Calculated properties

- tetragonal ordered AlAs0.75Sb0.25 [I-42m, no. 121]: r2SCAN meta-GGA average electron effective mass 0.23 m_e
- rhombohedral CaY2ZrO6 [R3, no. 146], +2.25% shear strain between [0001] and [11-20]: HSE06 hybrid DFT average electron effective mass 0.62 m_e
- tetragonal BiSbO4 [I4_1/amd, no. 141]: HSE06 hybrid DFT (remark: doubtful) average electron effective mass 1.11 m_e
- cubic Hf3N4 [I-43d], -1.2% uniaxial strain along [111]: GLLB-SC average electron effective mass 0.44 m_e
- monoclinic SrPbZr3O8 [Cm, no. 8]: r2SCAN+rVV10 (remark: doubtful) average electron effective mass 1.77 m_e
- wurtzite ZnO, +2.4% biaxial strain in the (10-10) plane: DFT (PBEsol) average electron effective mass 0.13 m_e; vs experiment: unstrained ZnO (P63mc): electron mass = 0.28 m_e (density-of-states)
- rhombohedral Al2PbZrO6 [R3, no. 146]: DFT (PBEsol) average electron effective mass 1.91 m_e
- monoclinic C9H10P2 [P2_1, no. 4]: SCAN+rVV10 (remark: doubtful) average electron effective mass 4.43 m_e
- monoclinic C2MgN2Se2 [P2_1/c, no. 14]: rVV10 average electron effective mass 1.23 m_e
- KB3S5 [P1]: BLYP+D3(BJ) average electron effective mass 1.17 m_e
- tetragonal ordered CdS0.25Se0.5Te0.25 [I-42m, no. 121]: DFT (PBEsol) average electron effective mass 0.07 m_e
- Cd3SSeTe [Imm2]: BLYP+D3(BJ) average electron effective mass 0.07 m_e
- rhombohedral KHCl2 [R-3m, no. 166]: AM05 average electron effective mass 0.52 m_e
- triclinic ordered Al0.5Ga0.5PTe2Se2 [P1, no. 1], +0.5% uniaxial strain along [100]: r2SCAN meta-GGA average electron effective mass 0.62 m_e
- monoclinic Ag3P11 [Cm, no. 8], -1.5% biaxial strain in the (001) plane: mTASK average electron effective mass 0.51 m_e
- tetragonal ordered Sn0.8Ge0.2Te [I4, no. 79], +1% biaxial strain in the (001) plane: r2SCAN meta-GGA average electron effective mass 0.17 m_e